Computed values

According to r2SCAN+rVV10, the reaction Si-H* + Co(iPr-amd)2 → Si-Co(iPr-amd)* + HiPr-amd (ligand exchange on a hydrogen-ended surface; iPr-amd = N,N'-diisopropylacetamidinato) on Si(100)-(2×1), with one H on each dimer atom (1.18 nm² cell) (remark: not checked against measurements; a structure isn't fully relaxed) has an adsorption energy before reaction (negative if bound) of -0.80 eV, a reaction energy (from the separated reactants to the separated products) of 0.51 eV, a reaction energy (from the separated reactants to the separated products, at the best site found) of 0.05 eV and a reaction energy (from the separated reactants to the adsorbed products, before desorption) of -1.05 eV.

At the RPBE//r2SCAN+rVV10 level, the reaction O-Mn(EtCp)* + H2S → O-Mn(SH)* + EtCpH (co-reactant's ligand exchange; following O-H* + Mn(EtCp)2 → O-Mn(EtCp)* + EtCpH; the grafted Mn is bonded to one O and one OH of the surface) on α-cristobalite SiO2(101) with 4.9 single Si-OH groups per nm² (1.63 nm² surface cell) (remark: not checked against measurements) shows an adsorption energy before reaction (negative if bound) of -0.11 eV, a reaction energy (from the separated reactants to the separated products) of -0.42 eV, a reaction energy (from the separated reactants to the separated products, at the best site found) of -0.49 eV, a reaction energy (from the separated reactants to the adsorbed products, before desorption) of -0.35 eV and a desorption energy of the gaseous product of -0.07 eV.

At the rev-vdW-DF2//r2SCAN+rVV10 level, the etch step *GaF + HF(g) → *GaF-F + H (on 1 As) (HF splitting its H-F bond; once the site has reacted with 1 HF) on bare GaAs(110) (1.35 nm² cell) (remark: not checked against measurements) shows an adsorption energy before reaction (negative if bound) of -0.84 eV.

According to ωB97M-V//r2SCAN+rVV10, the ligand transfer F* + BCl3 → Cl* + BFCl2, which hands Cl to a top Al atom (originally bonded to 6 F) on α-AlF3(01-12) at its sixfold site (1.92 nm² cell) (remark: not checked against measurements) has an adsorption energy before reaction (negative if bound) of -1.07 eV, a reaction energy (from the separated reactants to the separated products) of -0.30 eV, a reaction energy (from the separated reactants to the adsorbed products, before desorption) of -0.86 eV and a desorption energy of the gaseous product of 0.56 eV.

According to r2SCAN+rVV10, the etch step (*Ge)2(*GeH)Ge(CH3) + HF(g) → (*Ge)2GeF(CH3) + *GeH2 (HF breaking the Ge-Ge dimer bond) on H-terminated Ge(100)-(2×1) (one H per dimer atom) (1.28 nm² surface cell) (remark: not checked against measurements) has an adsorption energy before reaction (negative if bound) of -0.21 eV and a reaction energy (from the separated reactants to the product) of -0.40 eV.

According to r2SCAN+rVV10, the reaction H2(g) + C2H5* → H* + C2H6(g) (exchange with a surface group; the molecule's H atom bonds to the surface group's C atom, and the rest of the molecule stays on the surface) at a surface Al atom on otherwise clean AlN(10-10) surface (co-adsorbed H on an adjacent N, slab supercell with 1.23 nm² surface area per side) (remark: not checked against measurements) has an adsorption energy before reaction (negative if bound) of -0.29 eV, a reaction energy (from the separated reactants to the separated products) of -0.10 eV, a reaction energy (from the separated reactants to the adsorbed products, before desorption) of -0.59 eV and a desorption energy of the gaseous product of 0.49 eV.

According to r2SCAN+rVV10, the ligand transfer F* + SiBr4 → Br* + SiFBr3, which hands Br to a top Al atom (originally bonded to 2 O and 2 F) on fluorinated α-Al2O3(0001), θ(F) = 10.2 nm⁻² (1.37 nm² surface cell) (remark: not checked against measurements; the starting site has a lower form) has an adsorption energy before reaction (negative if bound) of -0.41 eV, a reaction energy (from the separated reactants to the separated products) of -0.35 eV, a reaction energy (from the separated reactants to the adsorbed products, before desorption) of -0.90 eV and a desorption energy of the gaseous product of 0.55 eV.

According to rev-vdW-DF2//r2SCAN+rVV10, the etch step HF(g) → F (on 1 Y) + H (on 1 O) (HF splitting its H-F bond, starting over Y and O) on Y2O3(111) (bixbyite, Ia-3, fluorinated surface, 9.3 F/nm²) (1.94 nm² surface cell) (remark: not checked against measurements; the surface has many forms, and lower ones may exist) has an adsorption energy before reaction (negative if bound) of -0.65 eV and a reaction energy (from the separated reactants to the product) of -1.41 eV.